First-principles data

mBEEF gives CdAl3Pd12 in No. 229 (remark: doubtful: the cell and its end members may not have kept one structure) a ΔE_mix vs. Pm-3m Pd3Cd and Pm-3m Pd3Al of 7.143 meV per atom.